compound  symmetry  system  method  remark  result
Ge(100)-(2×1), with one H on each dimer atom  -  band of the N-C stretch of CH3 bonded to N (mixed with the skeletal bend at Hf bonded to Ge and three N; N-C stretch of CH2 bonded to C and N; the higher in wavenumber of 2 such; one mode per cell) at the reacting site after the step Ge-H* + Hf(NEtMe)4 → Ge-Hf(NEtMe)3* + HNEtMe, 1.3 nm² cell  r²SCAN+rVV10  the product may have lower forms  ω_harm 1150 cm-1
gas-phase reaction between SnCl₂ and SiH₃ yielding SnCl and SiH₃Cl by abstraction  -  -  transition-state theory with Eckart tunneling on ωB97M-V//ωB97X-D3(BJ)  overstated, as the saddle lies below the reactants  decadic logarithm of the fraction of reactive collisions in the infinite-pressure limit at 100 °C -0.1; decadic logarithm of the fraction of reactive collisions in the infinite-pressure limit at 200 °C -0.7; decadic logarithm of the fraction of reactive collisions in the infinite-pressure limit at 300 °C -1.3; decadic logarithm of the fraction of reactive collisions in the infinite-pressure limit at 400 °C -1.7
HBr adsorbed on bare β-Si3N4(0001)  -  coverage 0.67 per nm², intact  HSE06-D3//r²SCAN+rVV10  not checked against measurements; the surface is metastable, as it has a lower form; at best metastable, as a reacted form is lower in r2SCAN+rVV10  binding energy to the surface (negative if bound) -0.95 eV
LiPtAl2  Fm-3m  r2SCAN structure  PBEsol + Boltzmann transport with a constant mean free path  the same calculation in r2SCAN missed its lab check  apparent charge-carrier density from the modulus of the mean Hall constant at 295 K 2.75 ×10²² cm⁻³; Hall mobility at 295 K normalized to a 1 nm mean free path 2.13 cm2/V·s
near-interfacial V_O defect containing 2 added H atoms, a-HfO₂ on a-In₂O₃  -  2.0 Å deep in a-HfO₂, measured from interface 1  DFT-HSE06  one site in one model; shallow levels aren't counted; the passivant doesn't stay bonded at the defect  equilibrium charge state over the entire bandgap of amorphous In₂O₃ 4 e
uncovered (0001) face of ruthenium  -  intact adsorbed MeCHO, adsorption density 0.99 nm⁻²  r²SCAN on r²SCAN+rVV10 geometries  at best metastable, as a reacted form is lower  work function (WF) of the surface with the adsorbed species 4.57 eV
Hf-alloyed SrTiO₃ perovskite with 5 Hf on the Ti sublattice per 8 formula units  -  P1, one SQS, σij = 0, pseudocubic frame with a ≤ b ≤ c  DFT (LDA)  not checked against measurements; the cell is polar, so this may be a frozen ferroelectric's response; omits the quantum motion that keeps real SrTiO3 non-polar; includes local shifts around the defects  P_ionic from formal oxidation states 6.8 μC cm⁻²
alpha-Al2O3  R-3c  interstitial H next to interstitial H, charge -1, spin 1/2, about C1 symmetry, nucleus: O with 4 Al at 1.86 to 1.98 Å and 1 H at 2.04 Å, 2.04 Å from the atom with the most spin  DD-PBE0 on HSE06 geometries  this charge is never the stable one  a_iso(¹⁷O) -39.1 MHz; anisotropic part b of the ¹⁷O hyperfine interaction (A∥ = a_iso + 2b) -9.13 MHz; ¹⁷O quadrupolar coupling constant CQ 2.27 MHz; spin density integrated over the atom's Voronoi cell 0.049 electrons
amorphous multicomponent oxide with In, Ga and Zn cations in a mole ratio of 2:1:2  -  Zn atom (bonded to 4 O; 3.42 Å from the defect) at an O vacancy (charge +2; the missing O was bonded to 3 In; nearest metals In at 2.5 Å, In at 2.5 Å, In at 2.5 Å, In at 3.3 Å and Zn at 3.4 Å)  DFT-r2SCAN  such values missed their lab check; a learned potential made the glass; includes a lasting rearrangement of the glass  ⁶⁷Zn quadrupolar coupling constant C_Q 13.0 MHz; quadrupolar asymmetry 0.36
a-InGaO (In:Ga = 2:1)  -  O atom (bonded to 4 In; to 5 In without the defect; 2.65 Å from the defect) at an O vacancy holding two H (charge 0; as two H on metals; the missing O was bonded to 4 In; nearest metals In at 2.1 Å, In at 2.2 Å, In at 2.6 Å, In at 2.6 Å and In at 3.5 Å)  LAK on r²SCAN geometries  such values missed their lab check; a learned potential made the glass  ¹⁷O quadrupole coupling C_Q (eQV_zz/h) -1.57 MHz
clean Si0.25Ge0.75(001)-2×1  -  band of the Si-H stretch of SiH bonded to two Ge and Si (one mode per cell) at the reacting site after the step GeH4(g) → GeH3* + H* (at the two atoms of one dimer (bare Si and bare Si)), cell area 2.5 nm²  r²SCAN+rVV10  not checked against measurements; this method's intensities are noisy on Si and Ge, and weak ones by twofold or more; the product may have lower forms  out-of-plane IR intensity per cell 15 km/mol
Hf-site Cr in free-standing 1T-HfS₂ single layer  -  -  dielectric-dependent range-separated hybrid r²SCAN  such values missed their lab check  (−/+) CTL above the VBM 0.62 eV; (−/+) CTL below the CBM 2.44 eV; vacuum-aligned ε(+1/-1) -6.88 eV